Task: estimate the HSEsol result for Ga2AlAs3 in P3m1.
Answer: calculated widest band gap in the vicinity of the Fermi level 1.262 eV and calculated HOMO-LUMO gap 1.262 eV